tetragonal Al4 Ir2 Ni1 Ru1 (space group #99), (110) slab, 4.2 Å thick layer | HSE | workfunction 4.85 eV
PdAuAl4, (101) film, about 14 Å thick ({111} on the underlying cubic axes), with Ga for the outermost Al | HSE | workfunction 4.43 eV
FeZn2 (space group Cmcm), (001) surface, 6.3 Å film | HISS | workfunction 4.49 eV
Ir3Si, (101) film, about 11 Å thick, with Rh for the outermost Ir | HSE | workfunction 4.91 eV
BaIr2 (space group P4332), (001) surface, 5.0 Å film | LDA | workfunction 2.63 eV
Co2 P2 Zr1, (100)-oriented slab, approximately 7 Å thick, indexed in the ordered unit cell, with Cu on the outermost Co sites | r²SCAN | workfunction 4.60 eV
Ag3Al (space group C2/c), (001) surface, 9.4 Å film | r²SCAN | workfunction 4.56 eV
cubic Ba2 In1 Zn1 (space group #225), (110) slab, 14.5 Å thick layer | PBEsol+D3(BJ) | workfunction 2.68 eV
tetragonal N4 Ti4 V1 (space group #87), (001) slab, 6.3 Å thick layer | PBEsol+SOC | workfunction 3.07 eV
orthorhombic Nb1 Rh5 (space group #65), (100) slab, 5.7 Å thick layer | GGA-PBEsol | workfunction 4.85 eV
trigonal Ag2 Al4 Cu1 Ir1 (space group #156), (11-20) slab, 4.2 Å thick layer | LDA | workfunction 4.51 eV
hexagonal Ta1 Ti2 Zn6 (space group #191), (10-10) slab, 18.9 Å thick layer | r2SCAN+SOC | workfunction 4.76 eV
orthorhombic Mn6 Pd1 Rh5 (space group #65), (010) slab, 12.7 Å thick layer | r²SCAN | workfunction 4.44 eV
trigonal Cu2 La1 Sb2 Sr1 (space group #164), (11-20) slab, 8.8 Å thick layer | N12-SX | workfunction 2.96 eV
trigonal C1 Nb1 Ta1 (space group #156), (11-20) slab, 7.8 Å thick layer | optB86b-vdW | workfunction 3.77 eV
orthorhombic Al3 Ta1 Ti2 (space group #65), (010) slab, 11.9 Å thick layer | optB88-vdW | workfunction 4.16 eV